Computed values

## α-In₂Se₃-prototype In₂S₃ bilayer (top layer fourfold side down, bottom layer fourfold side up) sliding from AcBbA BcCaB to AcBbA CaAbC, biaxially strained by -4%, stacking written from the bottom layer up, anion sites capitalized
r2SCAN+rVV10 results
remark: not checked against measurements
magnitude of the electrostatic potential step across a lone α-In2Se3-type In2S3 layer on this lattice: 1.691 V
2D elastic constant C11 of one layer: 109.4 N/m
2D elastic constant C12 of one layer: 47.2 N/m